First-principles data

We ran HSE06 on the H–vacancy complex (Hᵢ–V_Hf) in HZO (HfZrO₄) (space group #7) (an ordered alloy, in its lowest form at each charge) (remark: not checked against measurements) and found that its E(1-/3-) - E_VBM is 1.68 eV, its dε(-1/-3)/dP, referenced to the VBM is 8 meV/GPa and its ∂(E_CBM − ε(-1/-3))/∂P is 3 meV/GPa.

We ran r²SCAN+rVV10 on the reaction HfCl4 → HfCl3* + Cl* at a full inhibitor layer of (dimethylamino)trimethylsilane (bound by SiMe3(NMe2) → SiC5H14N* + ½ H2; 1.8 per nm²) on clean platinum (111) surface (1.67 nm² cell) (remark: not checked against measurements; the inhibitors move aside, over an unknown barrier; the top may be a constrained point on the way into the layer) and found that its apparent activation energy relative to the separated reactants is -0.14 eV and its increase in TS energy caused by the inhibitor, relative to the uninhibited surface, each at its best site is 1.54 eV.

When Ga on the Ti site (Ga_Ti) in titanium disilicide (TiSi₂) (space group #70) (with a the shortest axis and c the longest) is calculated with RPBE + defect scattering theory (remark: not checked against measurements), the orientationally averaged specific residual resistivity (dilute limit) is 33.1 μΩ cm per at.%.

We ran HSE06 on r²SCAN geometries on an O atom (bonded to 1 Ga and 2 Zn; 3.75 Å from the defect) at an O vacancy holding two H (charge +2; as one H on metal and a hydroxyl; the missing O was bonded to 1 Ga and 2 Zn; nearest metals Ga at 1.8 Å, Zn at 2.5 Å, Zn at 2.8 Å, In at 3.1 Å and Ga at 3.7 Å) in low-density amorphous InGaZnO₄ (4.75 g/cm³) (remark: such values missed their lab check; a learned potential made the glass) and found that its ¹⁷O NMR quadrupolar coupling parameter C_Q is 4.60 MHz.

When the etch step (*O)2SiF2 + HF(g) → (*O)SiF3 + *OH (HF breaking the Si-O back bond) on α-quartz SiO₂(0001) with 9.7 × 10¹⁴ F atoms/cm² (1.44 nm² cell) is calculated with transition-state theory on rev-vdW-DF2//r²SCAN+rVV10 (remark: r2SCAN+rVV10 missed its lab check on barriers), the log10 of the reaction rate per free site in s⁻¹ from the gas phase at 1 Torr and 25 °C is -11.4, the log10 of the reaction rate per free site in s⁻¹ from the gas phase at 1 Torr and 250 °C is -5.4, the log10 of the reaction rate per free site in s⁻¹ from the gas phase at 1 Torr and 600 °C is -2.2, the log10 of the rate constant in s⁻¹ for passage from the adsorbed state through the TS at 25 °C is -5.3 and the log10 of the rate constant in s⁻¹ for passage from the adsorbed state through the TS at 250 °C is 2.0.

We ran B2GP-PLYP-D3(BJ)//ωB97X-D3(BJ) on the electron-induced loss of a singly charged hydrogen cation from gas-phase N₂H₄ leaving neutral N₂H₃ and 2 free electrons (parent molecule: hydrazine) (remark: this method's mean absolute error is over its lab check's limit) and found that its 0 K thermochemical limit for the reaction is 16.93 eV.

When the etch reaction ZnF2(s) + CO(g) → ZnF2(CO)(g) of ZnF₂ (bulk) (space group P42/mnm) is calculated with HSE06-D3(BJ)//r²SCAN+rVV10 (remark: only r2SCAN+rVV10 has a lab check's verdict), the overall energy of reaction per atom etched is 2.34 eV.

When the reaction N-H* + Ru(tmm)(CO)3 → N-Ru(CO)3(tmm·H)* (Ru(tmm)(CO)3 = tricarbonyl(trimethylenemethane)ruthenium) at a full inhibitor layer of trichloro(propyl)silane (bound by Si(nPr)Cl3 + H* → SiC3H7Cl2* + HCl; 2.6 per nm²), less one molecule per cell, on amorphous Si3N4 with 4.3 NH2 and 4.3 NH per nm² (1.16 nm² cell) is calculated with HSE06-D3(BJ)//r²SCAN+rVV10 (remark: not checked against measurements; its edge-sharing tetrahedra may be unusually reactive; one patch of a glass that a learned potential made; the slab has a lower form), the energy of the adsorbed products relative to the separated reactants is 0.77 eV.

We ran PBEsol on PdZrGe (space group #62) (r2SCAN structure, axes b < a < c) (remark: its Fermi surface is small, so slight doping could change this greatly) and found that its average Fermi velocity is 3.16 ×10⁵ m/s.

We ran transition-state theory on optB88-vdW//r²SCAN+rVV10 on tetrakis(dimethylamido)hafnium adsorbed on a full inhibitor layer of bis(dimethylamino)dimethylsilane (bound by SiMe2(NMe2)2 → SiC6H17N2* + ½ H2; 1.9 per nm²) on clean ruthenium (0001) surface (1.57 nm² cell, gas at 10 Pa) (remark: not checked against measurements; with estimated vibrations) and found that its log10 of the equilibrium fractional coverage by the intact molecule at 250 °C, ignoring reactions is -7.6.

When oxygen vacancy with incorporated fluorine near the interface between amorphous HfO₂ and the amorphous InGaZnO₄ beneath it (1.9 Å into the amorphous HfO2 from interface 1) is calculated with r2SCAN (remark: one site in one model; shallow levels aren't counted), the equilibrium charge state over the entire bandgap of amorphous InGaZnO₄ is 1 e.

We ran HSE06 band edges on the r²SCAN+rVV10 line-up on a RhAl(110)/FE-HfO₂(001) (Pca2_1)/RhAl(110) junction at zero bias (short circuit) (8 cation planes thick, CsCl-type RhAl strained to fit the film, abrupt single-domain model, polarization counted from cubic fluorite) (remark: this method missed its lab check) and found that its n-type Schottky barrier with polarisation pointing away from the interface is 2.47 eV, its n-type SBH (polarization into the interface) is 2.85 eV, its p-type SBH (polarization away from the interface) is 3.70 eV and its hole barrier height for polarization directed toward the interface is 3.32 eV.

We ran r²SCAN+rVV10 on the etch step (*Ge)2(*GeH)GeH + H2O(g) + H2O(g) → (*Ge)(*GeH)GeH(OH) + *GeH + H2O(g) (H2O breaking the Ge-Ge back bond, with a second H2O as the proton's relay) on Ge(100)-2×1 with the dangling bond of every dimer atom saturated by one H (1.28 nm² cell) and found that its out-of-plane dipole change per cell at the transition state (relative to the surface before reaction, positive outwards) is 0.10 e Å and its outward dipole difference per cell, μ_final − μ_initial, between the surfaces after and before the step, with any gaseous product desorbed is -0.22 e Å.

When gaseous TeO (name: tellurium monoxide) is calculated with PBE0-D3(BJ)//ωB97X-D3(BJ) (remark: not checked against measurements), the IP_vert is 9.44 eV, the AIE is 9.44 eV, the vertical electron affinity is 1.57 eV and the anion vertical detachment energy is 1.74 eV.

When loss of one H from SiH₃OC(CH₃)(CHC(CH₃)(O))* to form SiH₂OC(CH₃)(CHC(CH₃)(O))* and H* on rhodium (211) is calculated with harmonic transition-state theory on RPBE//rev-vdW-DF2 (remark: a lower, chelated state may have been missed; it probably has a faster way to split; the saddle is mainly another motion than the bond's breaking), the base-10 logarithm of the forward reaction rate constant in s⁻¹ at 200 °C is 11.2, the base-10 logarithm of the forward reaction rate constant in s⁻¹ at 300 °C is 11.5 and the base-10 logarithm of the forward reaction rate constant in s⁻¹ at 400 °C is 11.7.

We ran rev-vdW-DF2 on r²SCAN+rVV10 geometries on the reaction Si-H + HF → Si-F + H2 of one molecule with one Si-H bond in a-SiCN:H with 21 at.% H (modeled as Si₄₆N₃₂C₂₆H₂₈) (at one 1.49 Å bond picked as typical, with the attacked Si bonded to H at 1.49, N at 1.87, C at 1.88 and C at 1.98 Å, and the leaving H to 1 Si) (remark: not checked against measurements; the glass is a bond-switching model; this glass's gap and easiest reactions may be those of defects) and found that its energy of the pre-reaction complex relative to the gas-phase molecule and the bare glass is -0.43 eV.

When SrAu2Al2 (space group P4/nmm) (r2SCAN structure) is calculated with PBEsol, the ρ₀λ product along a (constant mean free path approximation) is 10.9 ×10⁻¹⁶ Ω m², the (ρ₀λ)_c, constant mean free path is 32.5 ×10⁻¹⁶ Ω m² and the resistivity-mean free path product ρλ in the constant-λ approximation (from the orientationally averaged conductivity) is 13.9 ×10⁻¹⁶ Ω m².

When zinc-blende-type GaN alloyed with Zn and Zr at cation fractions of 12.5% and 12.5%, respectively (stress-free, one quasi-random Ga36Zn6Zr6N48 cell) is calculated with r²SCAN+rVV10 (remark: not checked against measurements), the energy difference from the wurtzite phase, E − E_wurtzite is 5.4 meV per formula unit.

When an N dangling bond (backed by two Si) near the interface of Si3N4 on the polar faces of Al0.25Ga0.75N (3.3 Å into the amorphous Si3N4 from interface 2, the N face, (000-1), of Al0.25Ga0.75N against Si3N4, total charge 0, reaction: N• + H2 → N-H + H) is calculated with HSE06 (remark: one path at one site in one model; the released atom ends up bonded, not free; an end point may not be fully relaxed; more than one step, with one saddle converged; the path dips below its end; not checked against measurements), the Ea,rev is 1.93 eV.

We ran r2SCAN on wurtzite AlN with Y on 33.3% of the cation sites ((0001) film at -3% biaxial strain, one quasi-random Al32Y16N48 cell) (remark: not checked against measurements) and found that its stiffened longitudinal acoustic velocity along c is 8.38 km s⁻¹.

When S on the O site (S_O) in monoclinic hafnium oxide (space group #14) (on the 4e site with 3 Hf + 1 O neighbours at a mean 2.19 Å) is calculated with r²SCAN with HSE06 band edges (remark: an unsure finite-size correction; the host's gap may be too narrow), the E(6+/4+) - E_VBM is 0.83 eV, the E_CBM - E(6+/4+) is 4.86 eV, the E(4+/2+) - E_VBM is 1.39 eV and the E_CBM - E(4+/2+) is 4.29 eV.

We ran HSE06 on the Si–N complex (Si_In–N_O) in c-indium oxide (charge +3, spin 1/2, on the In site with 6 O at a mean 2.19 Å, about C1 symmetry, nucleus: Si with 4 O at 1.73 to 1.82 Å and 1 N at 1.79 Å, part of the defect, 1.79 Å from the atom with the most spin) (remark: the isotropic part lacks core polarization) and found that its ²⁹Si HFC Axx (principal value of smallest magnitude) is 32.9 MHz, its ²⁹Si A-tensor principal component of second-largest magnitude is 33.3 MHz and its silicon-29 hyperfine interaction along the principal axis of strongest coupling is 33.6 MHz.

We ran HSE06 (relaxed in HSE06) on substitutional N on the O site in amorphous In-Ga-O (In:Ga = 3:1) (at an O site originally bonded to Ga at 1.97 Å, In at 2.12 Å, In at 2.19 Å, In at 2.32 Å) (remark: a learned potential made the glass; not checked against measurements, and a related check on crystals missed; the RPA puts such levels lower in energy; one site in one model) and found that its E_CBM - E(1+/1-) is 0.34 eV.

When a surface Ni atom (bonded to 6 Al and 4 Ni, and to In of the adsorbate; 0.2 Å below the adsorbate-free surface's top heavy atom) beside intact adsorbed InCl3 on clean (110) surface of NiAl (coverage 1.08 per nm²) is calculated with r²SCAN ΔSCF on r²SCAN+rVV10 geometries (remark: its lab check passed, but had no case like this), the EB(Ni 2p3/2) (EF = 0, calibrated to one experimental line) is 853.07 eV, the Ni 2p3/2 core-level shift with respect to the substrate line is 0.19 eV, the Ni 2p3/2 initial-state shift vs. the substrate line is 0.17 eV and the final-state contribution to the Ni 2p3/2 core-level shift relative to the substrate peak is 0.02 eV.

We ran r²SCAN + T-matrix and Boltzmann transport on Sc on Si's site in 3C-SiC (space group F-43m) (charge -1, no free-carrier scattering, 1e20 defects/cm³) (remark: this method missed its lab check on dopants that give free carriers; the defect's scattering is probably a little low; may not be converged in the phonon mesh) and found that its lattice thermal conductivity (LTC) at T = 200 K is 389 W/(m·K), its lattice thermal conductivity (LTC) at T = 400 K is 197 W/(m·K) and its lattice thermal conductivity (LTC) at T = 600 K is 137 W/(m·K).

We ran r2SCAN on Zr at the coincidence interface of Cu(111) with Ti-terminated TiN(111) (substituting on the most open Cu site, one solute atom per 0.66 nm², matched at 4:3 surface cells, rotated by 30°, TiN strained by -2.4% and -2.4%) (remark: not checked against measurements; an idealized interface, with no sites tried inside the TiN) and found that its solute segregation energy, referenced to a substitutional site in bulk Cu (negative values favour segregation) is -0.15 eV.

We ran r²SCAN with HSE06 band edges on a W interstitial defect (Wᵢ) in cubic aluminum phosphide (remark: a lower state may be missing; spin-orbit coupling matters here, and is left out; less sure for a partly filled d or f shell; a charge may not be stable; an unsure finite-size correction) and found that its E(3+/2+) - E_VBM is 0.18 eV and its E_CBM - E(3+/2+) is 2.10 eV.

When an ordered monolayer of the thiol C12H26S (R-SH → RS* + ½ H2, R = dodecyl) on bare Au(111) (4.58 molecules per nm², 1 per cell) is calculated with rev-vdW-DF2 (remark: this kind of calculation missed its lab check; without the metal adatoms that real thiolates bind; such tilts were far too large; without the herringbone reconstruction), the inclination of the molecular tails to the surface normal is 38 deg.

When an isolated neutral Te–W atom pair (lowest electronic state found, relative to the separate atoms) is calculated with scalar-relativistic LDA (remark: not checked against measurements; lacks spin-orbit coupling, which matters here), the two-body interaction energy at 1.8 Å separation is 5.034 eV, the two-body interaction energy at 2 Å separation is -1.542 eV, the two-body interaction energy at 2.2 Å separation is -3.940 eV and the two-body interaction energy at 2.4 Å separation is -4.374 eV.

When one Ne atom in F-doped silicon oxide (SiOF) with 7 at.% F (amorphous Si₃₆F₈O₆₈ model) (at one cell's bottleneck, in a ring of 11 Si and 11 O atoms, centred 2.17 Å from the nearest atom of the undisturbed glass, closest contact Ne to O 2.53 Å) is calculated with r²SCAN+rVV10 (remark: not checked against measurements; the glass is a bond-switching model), the Ea for permeation (highest transition state on the easiest route through the glass vs. the free gas) is 0.16 eV, the activation energy for diffusion, from the most stable site to the top of the easiest path through the glass is 0.31 eV and the ΔZPE (permeation barrier) is 0.02 eV.

When an O atom (bonded to 4 Hf at 2.12 to 2.33 Å; 2.5 Å from the defect's centre; 4.3 Å into the monoclinic HfO2(010) from the electrode's outer plane) at an O vacancy (2.0 Å into the monoclinic HfO2(010) from the electrode's outer plane) in a stack of monoclinic HfO2(010) between TiN(001) electrodes with 3.7 more O per nm² is calculated with LAK ΔSCF on r²SCAN geometries (remark: atoms' shifts narrowly missed their lab check; one small model of the interface; a lower structure may be missing; the shift's zero is unsure by a few tenths of an eV), the O 1s binding energy minus its mean over atoms 3 to 5.5 Å from the metal in monoclinic HfO₂(010) without the defect is 0.12 eV.

When single cesium adatom on suspended monolayer TaS₂ (1H polytype) without defects (where it lands) is calculated with rev-vdW-DF2 (remark: the same calculation in r2SCAN+rVV10 missed its lab check), the distance from the sheet's mid-plane is 4.29 Å.